Simulation summary

formula  space group  case  observed  functional  result
hexagonal NiFe  P-6m2  -  Fe0.5Ni0.5 (alloy, Fm-3m): saturation moment per atom 1.56 μB (single crystal, 300 K, disordered, volume magnetization)  WC  net magnetization 1.57 Bohr magnetons per atom
tin dioxide  -  nanosheet, bilayer, 0° twist, O atop O  -  PBE+D3(BJ)  length of lattice vector a 3.213 Å; avg. NN distance rNN 2.116 Å; thickness d from the bottommost to the topmost atom 7.241 Å; spacing d between monolayer centers in the bilayer 5.206 Å
Ga3AlAs4  Amm2  -  -  PBEsol  electron band mass 0.04 m0
monoclinic SiGeN2O  Cm  (1,1) superlattice  -  LDA  electron band mass 0.47 m0
monoclinic NaLiSb2Se4  P21/m  (2,2) superlattice  -  MACE-MPA-0 (machine-learned potential)  heat of formation -0.63 eV atom⁻¹
ordered GaSe0.5S0.5  -  nanosheet, bilayer, one layer rotated by 180°, S directly above Se  -  PBE+D3(BJ)  binding energy per unit area between the two layers 0.196 J/m2
indium sulfide  -  nanosheet, bilayer, 0° twist, S atop S  -  PET-OMAD-S+D3(BJ) (machine-learned potential)  binding energy per unit area between the two layers 0.323 J/m2
cubic hafnium oxide  Fm-3m  -  -  mBJ  hole eff. mass (directional harmonic avg.) 0.794 m0